Calculated properties

trigonal GaSrSiH (space group P3m1, #156), +2.4% isotropic strain within the (10-10) plane
functional: r2SCAN
electron effective mass: 0.27 m_e

monoclinic Ag4Ge2S4TeSe (space group Cm, #8), -1% isotropic strain within the (001) plane
functional: PBEsol
electron effective mass: 0.07 m_e

orthorhombic La2MgCaO5 (space group Immm, #71)
functional: r2SCAN
remark: doubtful
electron effective mass: 1.19 m_e

triclinic KPH (space group P1, #1)
functional: vdW-DF2
electron effective mass: 0.46 m_e